DFT results

When La2NiGeO6 in P21/c is calculated with r²SCAN+U (remark: without LO-TO splitting), the highest Γ-point phonon frequency is 705 1/cm. When SmCrS3 in Pnma is calculated with DFT-r2SCAN (remark: without LO-TO splitting), the highest Γ-point phonon frequency is 383 1/cm. We ran r²SCAN+rVV10 on Cu3TaTe3Se in R3m (remark: without LO-TO splitting) and found that its highest Γ-point phonon frequency is 268 1/cm. When Sr2TeF2 in I4/mmm is calculated with DFT-r2SCAN (remark: without LO-TO splitting), the highest Γ-point phonon frequency is 288 1/cm. When A-site-ordered perovskite CaCu3Mn4O12 is calculated with r²SCAN+U (remark: without LO-TO splitting), the highest Γ-point phonon frequency is 680 1/cm. When CuS2O7 in P-1 is calculated with DFT-r2SCAN (remark: without LO-TO splitting), the highest Γ-point phonon frequency is 1350 1/cm. We ran DFT-r2SCAN on BaSrZrO4 in I4mm (remark: without LO-TO splitting) and found that its highest Γ-point phonon frequency is 570 1/cm. We ran DFT-r2SCAN on DyAgSn in P63mc (remark: without LO-TO splitting) and found that its highest Γ-point phonon frequency is 164 1/cm.